First-principles data

crystal	space group	method	remark	net spin moment [μB/atom]
Al7V24BO72	P-1	r2SCAN meta-GGA	-	0.00
Zr5Sb3Se	P63/mcm	DFT (PBEsol)	-	0.00
Sn2Sb2Se5	Pnma	r2SCAN+rVV10	-	0.00
NaCl-type NdBi	-	r2SCAN+rVV10	4f moments left out	0.00
Ca3Co16AlO32	C2	r2SCAN+U	the magnetic order is undecided	0.06
Hf4CoN2	Cmcm	r2SCAN meta-GGA	the magnetic order is undecided	0.00
Sn2O3	P21/c	r2SCAN meta-GGA	-	0.00
Ca4Sn2O	I41/amd	r2SCAN+rVV10	-	0.00
SrHo8Cu8Pb7	Fmm2	r2SCAN meta-GGA	4f moments left out; the magnetic order is undecided	0.03
CaPb(BO3)2	R-3	r2SCAN meta-GGA	-	0.00
ScWOs	Cmcm	r2SCAN+rVV10	-	0.00
MnCoAl5	P4/mmm	r2SCAN meta-GGA	the magnetic order is undecided	0.50
monazite-type CaSeO4	-	r2SCAN meta-GGA	-	0.00
Nb3Co	Pm-3n	r2SCAN meta-GGA	the magnetic order is undecided	0.00
Bi3Se2	R-3m	r2SCAN+rVV10	-	0.00
CsLiCl2	P4/nmm	r2SCAN meta-GGA	-	0.00
BaMgBiF	P4/nmm	r2SCAN+rVV10	-	0.00
MgInBr3	Pnma	r2SCAN meta-GGA	-	0.00
ZnGa2GeN4	Pmn21	r2SCAN meta-GGA	-	0.00
Ca3MgS4	P4/mmm	r2SCAN+rVV10	-	0.00
Zr2TaCo2	I4/mmm	revTPSS	-	0.00
kesterite Cu2ZnGeTe4	-	HSE06+D3	-	0.00
SrScPt	P4/nmm	r2SCAN meta-GGA	-	0.00
thortveitite (Sc2Si2O7)	C2/m	HSE06 hybrid DFT	-	0.00
Ca2CdP2	Cmc21	optB86b-vdW	-	0.00
Li2FePd3	P4/mmm	r2SCAN meta-GGA	-	0.65
Pt4Ag5	I4/mmm	r2SCAN meta-GGA	-	0.00
Li7Hg2	P-3m1	r2SCAN meta-GGA	-	0.00
AgCrF4	P21/c	r2SCAN+U	the magnetic order is undecided	0.50
Na2ZrO3	C2/c	r2SCAN meta-GGA	-	0.00
Cu16InGa15Te16S16	P1	r2SCANh	-	0.00
In2BiP	I-42d	r2SCAN+rVV10	-	0.00